* a-InGaZnO4 (cooling rate 3 K/ps), O atom (bonded to 1 In, 1 Ga and 1 Zn; 3.90 Å from the defect) at interstitial H (charge -1; as H on metal; nearest metals In at 1.8 Å, Ga at 2.1 Å, Ga at 2.6 Å, Ga at 2.8 Å and Ga at 2.8 Å): LAK on r²SCAN geometries (remark: such values missed their lab check; a learned potential made the glass; usually not the lowest form at this charge; includes a lasting rearrangement of the glass) ¹⁷O quadrupolar coupling constant C_Q 3.56 MHz